Calculated properties

Calculations on Mn3CuAu (I4mm) with r2SCAN meta-GGA yield an energy of formation of -0.20 eV/atom.
With DFT (PBEsol), we obtain for Pd2PtH2 (R3m) a density of 13.58 g/cm³ and a states at Fermi level of 0.318 per eV per atom.
With r2SCAN meta-GGA, we obtain for zinc-blende BP (F-43m, No. 216) a mean electron mass of 0.32 m_e. When it is measured, the electron mass is 0.67 m_e (zincblende, 300 K).
With r2SCAN meta-GGA, we obtain for trigonal Bi₂HgSn₂F₄ (P-3m1, No. 164) a net moment of 0.00 μB/atom.